Calculated properties

[G0W0@r²SCAN + r²SCAN relaxation energies] bixbyite yttrium sesquioxide, nickel in an interstitial position (remark: a lower state may be missing; less sure for a partly filled d or f shell; the host's gap may be too narrow; not converged with the cell's size; not checked against measurements): transition level ε(1+/0) measured from the VBM = 3.88 eV
[r²SCAN with HSE06 band edges] Y3Al5O12 garnet, gold in an interstitial position (remark: a lower state may be missing; spin-orbit coupling matters here, and is left out; less sure for a partly filled d or f shell; an unsure finite-size correction; the host's gap may be too narrow): transition level ε(3+/1+) measured from the VBM = 1.65 eV, transition level ε(3+/1+) measured down from the CBM = 4.60 eV
[HISS] monoclinic gallium sesquioxide, substitutional molybdenum on the gallium site, 6-coordinate Ga site, mean Ga–O bond length 2.00 Å, spin-only moments 1 μB (charge +2) and 2 μB (charge +1) (remark: this method missed its lab check): transition level ε(2+/1+) measured from the VBM = 2.38 eV, transition level ε(2+/1+) measured down from the CBM = 3.01 eV
[DFT-HSE06] Al2SbAs (No. 115), substitutional carbon on the aluminum site, chemically ordered alloy (remark: spin-orbit coupling matters here, and is left out; this method missed its lab check): transition level ε(1+/0) measured from the VBM = 0.90 eV, transition level ε(1+/0) measured down from the CBM = 0.44 eV, transition level ε(0/1−) measured from the VBM = 1.21 eV, transition level ε(0/1−) measured down from the CBM = 0.13 eV
[DFT-r2SCAN] hafnium zirconate (No. 7), substitutional lanthanum on the hafnium site adjacent to substitutional carbon on the oxygen site, alloy with ordered site occupancies, energetically preferred defect structure taken separately for each charge (remark: the pair may not be bound; its two charges lie on unlike sites or axes; not checked against measurements): transition level ε(1−/3−) measured from the VBM = 2.93 eV, ∂(ε(-1/-3) − E_VBM)/∂P = 25 meV/GPa, pressure dependence of the (-1/-3) level depth below EC, d(EC − ET)/dP = -12 meV/GPa
[DD-RSH-CAM] hafnon (hafnium(IV) silicate), substitutional potassium on the hafnium site: transition level ε(1−/2−) measured from the VBM = 2.27 eV, transition level ε(1−/2−) measured down from the CBM = 6.62 eV, transition level ε(2−/3−) measured from the VBM = 2.72 eV, transition level ε(2−/3−) measured down from the CBM = 6.17 eV
[DFT-HSE06] gallium aluminum antimonide GaAlSb2 (No. 115), substitutional iron on the gallium site, chemically ordered alloy (remark: spin-orbit coupling matters here, and is left out; less sure for a partly filled d or f shell; this method missed its lab check): transition level ε(0/1−) measured from the VBM = 0.10 eV, transition level ε(0/1−) measured down from the CBM = 0.99 eV
[DD-r²SCAN] alpha-aluminum(III) oxide, substitutional zirconium on the aluminum site adjacent to substitutional nitrogen on the oxygen site, global-minimum configuration found for each charge state (remark: its two charges lie on unlike sites or axes; not checked against measurements): transition level ε(1+/0) measured from the VBM = 3.30 eV, ∂(ε(+1/0) − E_VBM)/∂P = -2 meV/GPa, pressure dependence of the (+1/0) level depth below EC, d(EC − ET)/dP = 52 meV/GPa
[DFT-HSE06] 4H-SiC (P63mc), interstitial H next to interstitial O, net spin 1 μB at charge 0 and 0 μB at charge -1, in a metastable form at charge 0 (remark: one charge is never the lowest (negative U)): transition level ε(0/1−) measured from the VBM = 0.72 eV, transition level ε(0/1−) measured down from the CBM = 2.42 eV
[DD-r²SCAN] wurtzite AlN (P63mc), Mn on Al's site, net spin 2 μB at charge +2 and 3 μB at charge +1: transition level ε(2+/1+) measured from the VBM = 0.97 eV, transition level ε(2+/1+) measured down from the CBM = 5.68 eV
[HISS] monoclinic zirconium(IV) oxide, substitutional copper on the zirconium site, total spin moment of 3 μB in the +2 charge state and 2 μB in the +1 charge state (remark: the same atoms are lower as another defect; the spin is unsure; the host itself traps this carrier about as well; this method missed its lab check): transition level ε(2+/1+) measured from the VBM = 0.80 eV, transition level ε(2+/1+) measured down from the CBM = 5.34 eV
[HISS] diamond cubic Si (Fd-3m), In on Si's site next to Pt on Si's site, net spin 0 μB at charge +1 and 1 μB at charge 0 (remark: this method missed its lab check): transition level ε(1+/0) measured from the VBM = 0.49 eV, transition level ε(1+/0) measured down from the CBM = 0.93 eV
[DFT-r2SCAN] magnesium monoxide, substitutional gallium on the magnesium site, total spin moment of 0 μB in the +1 charge state and 1 μB in the 0 charge state (remark: one charge is never the lowest (negative U); this method missed its lab check): transition level ε(1+/0) measured from the VBM = 5.10 eV, transition level ε(1+/0) measured down from the CBM = 0.59 eV
[DFT-HSE06] monoclinic HfO2 (P21/c), S on O's site next to interstitial F, in its lowest form at each charge (remark: not checked against measurements): transition level ε(1+/1−) measured from the VBM = 2.77 eV, ∂(ε(+1/-1) − E_VBM)/∂P = -19 meV/GPa, pressure dependence of the (+1/-1) level depth below EC, d(EC − ET)/dP = 19 meV/GPa
[DFT-r2SCAN] rutile tin(IV) oxide (No. 136), substitutional iron on the tin site, total spin moment of 4 μB in the 0 charge state and 5 μB in the -1 charge state (remark: this method missed its lab check): transition level ε(0/1−) measured from the VBM = 0.77 eV, transition level ε(0/1−) measured down from the CBM = 1.01 eV
[DFT-HSE06] tetragonal perovskite lead(II) titanate, substitutional gold on the titanium site (remark: spin-orbit coupling matters here, and is left out; less sure for a partly filled d or f shell; the host's gap is unsure): transition level ε(1−/3−) measured from the VBM = 1.15 eV, transition level ε(1−/3−) measured down from the CBM = 1.96 eV
[r²SCAN+rVV10 with HSE06 band edges] cristobalite-like germanium(IV) selenide (No. 122), titanium in an interstitial position (remark: a lower state may be missing; less sure for a partly filled d or f shell): transition level ε(0/1−) measured from the VBM = 1.58 eV, transition level ε(0/1−) measured down from the CBM = 0.80 eV, transition level ε(1−/2−) measured from the VBM = 1.91 eV, transition level ε(1−/2−) measured down from the CBM = 0.47 eV
[DD-PBE0 on r²SCAN geometries] Ir atom dissolved interstitially in amorphous GeO2, averaged over the lowest-energy site in each cell (remark: not checked against measurements; a learned potential made the glass): transition level ε(3+/2+) measured from the VBM = 3.08 eV, transition level ε(2+/1+) measured from the VBM = 3.38 eV, transition level ε(1+/0) measured from the VBM = 4.89 eV, transition level ε(0/1−) measured from the VBM = 5.04 eV
[DFT-HSE06] cubic lanthanum sesquioxide (No. 206), ruthenium in an interstitial position (remark: a lower state may be missing; less sure for a partly filled d or f shell; r2SCAN misplaces the host's 4f levels; the host's gap may be too narrow; this method missed its lab check): transition level ε(4+/3+) measured from the VBM = 1.12 eV, transition level ε(4+/3+) measured down from the CBM = 3.82 eV, transition level ε(3+/2+) measured from the VBM = 1.81 eV, transition level ε(3+/2+) measured down from the CBM = 3.13 eV, transition level ε(2+/1+) measured from the VBM = 3.31 eV, transition level ε(2+/1+) measured down from the CBM = 1.64 eV
[DD-PBE0 on r²SCAN geometries] Sn atom dissolved interstitially in amorphous Zr2Al2O7, averaged over the lowest-energy site in each cell (remark: not checked against measurements; a learned potential made the glass; a charge between them is left out, as it didn't stay on the guest): transition level ε(2+/0) measured from the VBM = 4.34 eV
[r²SCAN+rVV10 with HSE06 band edges] GeAsSe (No. 52), silicon in an interstitial position (remark: a lower state may be missing; the guest may have taken a host atom's site; a charge may not be stable): transition level ε(0/1−) measured from the VBM = 1.61 eV, transition level ε(0/1−) measured down from the CBM = 0.66 eV
[DFT-HSE06] rhombohedral diantimony tritelluride (No. 166), substitutional chromium on the antimony site (remark: an unsure finite-size correction; spin-orbit coupling matters here, and is left out; less sure for a partly filled d or f shell; this method missed its lab check): transition level ε(0/1−) measured from the VBM = 0.17 eV
[DD-RSH-CAM] magnesium aluminium oxide spinel (No. 227), tungsten in an interstitial position (remark: a lower state may be missing; spin-orbit coupling matters here, and is left out; less sure for a partly filled d or f shell; the host's gap may be too wide; this method missed its lab check): transition level ε(4+/3+) measured from the VBM = 3.82 eV, transition level ε(4+/3+) measured down from the CBM = 5.41 eV, transition level ε(3+/2+) measured from the VBM = 6.30 eV, transition level ε(3+/2+) measured down from the CBM = 2.94 eV, transition level ε(2+/0) measured from the VBM = 7.19 eV, transition level ε(2+/0) measured down from the CBM = 2.04 eV
[DFT-HSE06] zinc-blende GaAs (F-43m), Na on Ga's site, in its lowest form at each charge (remark: the spin is unsure): transition level ε(0/1−) measured from the VBM = 0.21 eV, ∂(ε(0/-1) − E_VBM)/∂P = -7 meV/GPa, pressure dependence of the (0/-1) level depth below EC, d(EC − ET)/dP = 124 meV/GPa